Calculated properties

r2SCAN+D3(BJ) run on SrPdZnSn2 (P4/nmm), (100) surface, 6.8 Å film finished: work function = 3.9 eV
DFT (r2SCAN) run on Mo2GaC MAX phase (P63/mmc) finished: volume = 13 Å³ per atom
DFT (r2SCAN) run on rhombohedral ordered In0.75Ga0.25N(11-20) (R-3m), slab thickness = 4.8 Å finished: surface energy = 1.9 J/m²
DFT-LDA run on monoclinic Cu2SiS3 (Cc), vanadium-on-Si substitution, substitution level 1/6 (remark: doubtful: it includes the strain energy of another functional's geometry) finished: substitution energy = -0.1 eV
DFT (PBEsol) run on monoclinic Ge4C(110) (C2/m), slab thickness = 14.4 Å finished: mean distance to the nearest neighbour = 2.070 Å, distance between the film's outermost nuclei = 12.90 Å, shortest distance between two atoms = 1.870 Å
HSEsol run on Ga2Al3P5 (R3m), (11-20) surface, 3.9 Å film finished: theoretical band gap = 2.8 eV
DFT (PBEsol) run on tetragonal ZrPd5In4 intermetallic (P4/mmm), (101)-oriented surface, slab thickness = 9.8 Å finished: work function = 4.5 eV
DFT (r2SCAN) run on wolframite-type MoFeO4(001), slab thickness = 9.8 Å finished: net moment = 0.7 μB per atom
DFT-LDA run on triclinic NaSO4(001) (P-1), slab thickness = 5.8 Å finished: ionization potential = 7.1 eV
DFT-LDA run on triclinic ordered PtSe1.2Te0.8 (P-1) finished: density of states within about 0.4 eV of the Fermi level = 0.362 states/eV per atom
r2SCAN+SOC run on rhombohedral IrRh2In4 intermetallic (R-3m), (10-11)-oriented surface, slab thickness = 7.7 Å finished: work function = 4.1 eV
DFT (PBEsol) run on orthorhombic Ba2CdAsBi(110) (Cmc21), slab thickness = 4.6 Å finished: electron affinity = 2.1 eV
DFT (PBEsol) run on hexagonal Ti4N2PSb (P-6m2), neutral V_{Sb} center, 32-atom supercell finished: density of states within about 0.4 eV of the Fermi level = 0.540 states/eV per atom
rVV10 run on orthorhombic AuInTe2 (gold indium telluride) (Pccm), sheet, layer count 4 finished: theoretical smallest direct gap = 0.875 eV
DFT (r2SCAN) run on B20 CoSi (P213), Au_{Si} center, substitution level 1/16 finished: substitution energy = 3.0 eV
DFT (PBEsol) run on monoclinic Mn3Co2Pt2Ni5 intermetallic (Pm), neutral Co_{Mn} center (next to 4 Co, 4 Ni and 4 Pt), 24-atom cell, chemical potentials of the pure elements finished: defect formation energy = 0.3 eV